{"compound": "Zr3Mn2In3", "space_group": "P-62m", "method": "r2SCAN", "saturation magnetisation μ_0M_s [T]": 0.31, "spin polarisation at the Fermi level [%]": 5}
{"compound": "La₅Sc₄In₄", "space_group": "I4/m", "method": "r2SCAN", "number of electrons outside the atoms per formula unit": 0.28}